{"formula": "monoclinic Y₅SiSe₅", "sg": "C2/m", "xc": "r2SCAN+rVV10", "crystal density [g cm⁻³]": 5.04, "energy relative to the most stable decomposition products [meV atom⁻¹]": -19, "E_coh per atom [eV atom⁻¹]": 5.62, "DOS at the Fermi level [per eV per atom]": 0.20}
{"formula": "211 MAX phase Ta₂AlC", "experiment": "density 11.46 g/cm³", "xc": "r2SCAN", "crystal density [g cm⁻³]": 11.69, "energy relative to the most stable decomposition products [meV atom⁻¹]": 6, "E_coh per atom [eV atom⁻¹]": 7.34, "DOS at the Fermi level [per eV per atom]": 0.31}
{"formula": "orthorhombic ThGe₂ (thorium digermanide)", "sg": "Cmcm", "experiment": "density 8.64 g/cm³ (ZrSi2 type, pycnometry)", "xc": "r2SCAN", "crystal density [g cm⁻³]": 8.86, "energy relative to the most stable decomposition products [meV atom⁻¹]": 23, "E_coh per atom [eV atom⁻¹]": 5.22, "DOS at the Fermi level [per eV per atom]": 0.33}
{"formula": "LiRh2Bi", "sg": "Fm-3m", "xc": "r2SCAN", "crystal density [g cm⁻³]": 11.25, "E_coh per atom [eV atom⁻¹]": 3.98, "DOS at the Fermi level [per eV per atom]": 0.52}
{"formula": "orthorhombic Hf₂Zr₃In₃", "sg": "Immm", "xc": "r2SCAN", "crystal density [g cm⁻³]": 9.17, "energy relative to the most stable decomposition products [meV atom⁻¹]": 5, "E_coh per atom [eV atom⁻¹]": 4.95, "DOS at the Fermi level [per eV per atom]": 0.70}
{"formula": "Sc5Pb3", "sg": "P63/mcm", "xc": "PBEsol", "crystal density [g cm⁻³]": 7.46, "energy relative to the most stable decomposition products [meV atom⁻¹]": -71, "DOS at the Fermi level [per eV per atom]": 0.69}
{"formula": "cubic Ba₂HfTiO₆", "sg": "Fm3̄m", "xc": "r2SCAN+rVV10", "crystal density [g cm⁻³]": 7.35, "energy relative to the most stable decomposition products [meV atom⁻¹]": 2, "E_coh per atom [eV atom⁻¹]": 6.92}
{"formula": "Mg3WO6", "sg": "R-3", "xc": "r2SCAN+U", "crystal density [g cm⁻³]": 5.37, "energy relative to the most stable decomposition products [meV atom⁻¹]": 34}
{"formula": "tetragonal Ba₃VO₅", "sg": "I4/mcm", "xc": "r2SCAN+U+rVV10", "crystal density [g cm⁻³]": 5.84, "energy relative to the most stable decomposition products [meV atom⁻¹]": -14}
{"formula": "tetragonal BaCaS₂", "sg": "P4/mmm", "xc": "r2SCAN", "crystal density [g cm⁻³]": 3.49, "energy relative to the most stable decomposition products [meV atom⁻¹]": 133, "E_coh per atom [eV atom⁻¹]": 4.82}
{"formula": "B2 ScAu", "xc": "r2SCAN", "crystal density [g cm⁻³]": 10.38, "E_coh per atom [eV atom⁻¹]": 4.56, "DOS at the Fermi level [per eV per atom]": 0.587}
{"formula": "La2Pd4GaGe3", "sg": "P4mm", "xc": "r2SCAN", "crystal density [g cm⁻³]": 8.42, "energy relative to the most stable decomposition products [meV atom⁻¹]": 21, "E_coh per atom [eV atom⁻¹]": 4.75, "DOS at the Fermi level [per eV per atom]": 0.66}
{"formula": "triclinic BaSrCeBiO₆", "sg": "P1̄", "xc": "r2SCAN+rVV10", "crystal density [g cm⁻³]": 6.86, "energy relative to the most stable decomposition products [meV atom⁻¹]": 39, "E_coh per atom [eV atom⁻¹]": 5.56}
{"formula": "calcite-type GaBO3", "sg": "R-3c", "xc": "r2SCAN+rVV10", "crystal density [g cm⁻³]": 5.02, "energy relative to the most stable decomposition products [meV atom⁻¹]": -40, "E_coh per atom [eV atom⁻¹]": 5.98}
{"formula": "orthorhombic ZnAl₂GeN₄", "sg": "Pmn2₁", "xc": "r2SCAN+rVV10", "crystal density [g cm⁻³]": 4.76, "energy relative to the most stable decomposition products [meV atom⁻¹]": -3, "E_coh per atom [eV atom⁻¹]": 5.09}
{"formula": "hexagonal K₂Ba₂Te₂O₉", "sg": "P6₃/mmc", "xc": "r2SCAN", "crystal density [g cm⁻³]": 4.76, "energy relative to the most stable decomposition products [meV atom⁻¹]": -29, "E_coh per atom [eV atom⁻¹]": 4.37}
{"formula": "monoclinic Ni₃RuSi₄", "sg": "Pm", "xc": "r2SCAN", "crystal density [g cm⁻³]": 6.56, "energy relative to the most stable decomposition products [meV atom⁻¹]": 7, "E_coh per atom [eV atom⁻¹]": 5.39, "DOS at the Fermi level [per eV per atom]": 0.20}
{"formula": "Cu2MnTe2", "sg": "R-3m", "xc": "r2SCAN", "crystal density [g cm⁻³]": 6.79, "E_coh per atom [eV atom⁻¹]": 3.35}
{"formula": "orthorhombic In₄S₃", "sg": "Pnnm", "xc": "r2SCAN+rVV10", "crystal density [g cm⁻³]": 5.20, "energy relative to the most stable decomposition products [meV atom⁻¹]": 21, "E_coh per atom [eV atom⁻¹]": 3.42}
{"formula": "cubic ZrTa₃N₆", "sg": "Ia3̄", "xc": "r2SCAN", "crystal density [g cm⁻³]": 10.00, "energy relative to the most stable decomposition products [meV atom⁻¹]": 39, "E_coh per atom [eV atom⁻¹]": 7.20, "DOS at the Fermi level [per eV per atom]": 0.36}
{"formula": "monoclinic Al₂Te₃ (dialuminum tritelluride)", "sg": "Cc", "experiment": "Al2Te3 (phase not stated): density 4.54 g/cm³, cohesive energy 3.36 eV per atom (heats of formation)", "xc": "r2SCAN", "crystal density [g cm⁻³]": 4.46, "energy relative to the most stable decomposition products [meV atom⁻¹]": 11, "E_coh per atom [eV atom⁻¹]": 3.35}
{"formula": "cubic Zn₇In₁₆VO₃₂", "sg": "P4̄3m", "xc": "r2SCANh", "crystal density [g cm⁻³]": 6.69, "energy relative to the most stable decomposition products [meV atom⁻¹]": 56}
{"formula": "trigonal Ga₈CrV₇O₂₄", "sg": "P3̄m1", "xc": "r2SCAN+U", "crystal density [g cm⁻³]": 5.42, "energy relative to the most stable decomposition products [meV atom⁻¹]": 60}
{"formula": "monoclinic Fe₆Ge₅", "sg": "C2/m", "xc": "r2SCAN+rVV10", "crystal density [g cm⁻³]": 8.10, "energy relative to the most stable decomposition products [meV atom⁻¹]": 88, "E_coh per atom [eV atom⁻¹]": 4.51, "DOS at the Fermi level [per eV per atom]": 0.39}